First-principles data

Task: estimate the PET-OMAD-S (machine-learned potential) result for Y2Ga4ScAlN8 (Amm2, no. 38) (-1% uniaxial strain parallel to [001]).
Answer: energy relative to the unstrained cell 0.342 meV/atom and uniaxial stress, positive in tension -0.803 GPa

Task: estimate the MACE-MPA-0 (machine-learned potential) result for NbW8 (I4/mmm, no. 139) (+3% biaxial strain in (001), no Poisson relaxation).
Answer: energy relative to the unstrained cell 65.47 meV/atom and mean in-plane stress, positive in tension 19.64 GPa

Q: What does r2SCAN+D3(BJ)-ATM give for C18H8N4O2 (C2/m, no. 12) (+2% uniaxial strain parallel to [100])?
A: The energy relative to the unstrained cell is 0.124 meV/atom and the uniaxial stress, positive in tension is 0.214 GPa.

Task: estimate the PET-MAD-S 1.6 (machine-learned potential) result for anti-Ruddlesden–Popper Ca4As2O (I4/mmm) (+1.5% biaxial strain in the (100) plane, other dimensions held).
Answer: energy relative to the unstrained cell 4.725 meV/atom and mean in-plane stress, positive in tension 2.148 GPa

Task: estimate the PBEsol result for Pb4CdS3Se2 (R3m, no. 160) (-0.75% (11-20) biaxial strain).
Answer: energy relative to the unstrained cell 0.878 meV/atom and mean in-plane stress, positive in tension -0.696 GPa

Q: What does MACE-MPA-0 (machine-learned potential) give for UFe2P2 (P4/nmm, no. 129) (+1.5% (001) biaxial strain)?
A: The energy relative to the unstrained cell is 4.673 meV/atom and the mean in-plane stress, positive in tension is 3.587 GPa.

Task: estimate the PBEsol result for HfWMn4 (F-43m, no. 216) (+4.5% uniaxial strain parallel to [111]).
Answer: energy relative to the unstrained cell 20.82 meV/atom and uniaxial stress, positive in tension 10.91 GPa

Task: estimate the PBEsol result for GaAl3N2P2 (P3m1) (+0.75% biaxial strain in the (11-20) plane).
Answer: energy relative to the unstrained cell 1.240 meV/atom and mean in-plane stress, positive in tension 1.780 GPa